First-principles data

crystal & system & method & remark & Ge 3d5/2 core-electron binding energy (CEBE) from the adsorbate-free substrate's vacuum level on a scale anchored to one measured line [eV] & Ge 3d5/2 binding energy shift relative to the substrate peak [eV] \\
\hline
Ge(100)-p(2×2) (clean, buckled dimers) & surface Ge atom (bonded to 3 Ge, and to C of the adsorbate; 0.4 Å below the adsorbate-free surface's top heavy atom) beside reacted AlMe3 (split into C2H6Al (on Ge) and CH3 (on Ge)), adsorbate coverage of 0.78 per nm² & PBEsol ΔSCF on r2SCAN+rVV10 geometries & its lab check passed, but had no case like this; a 3p hole stands in for the 3d one; other products may be lower & 33.77 & -0.05 \\